Within rev-vdW-DF2, the decomposition of the SiBr adsorbate to Br and Si adatoms on silicon-terminated tetragonal MoSi2(112) (remark: this method missed its lab check; the surface itself rearranges) is found to have an activation barrier from the adsorbed reactant of 0.21 eV.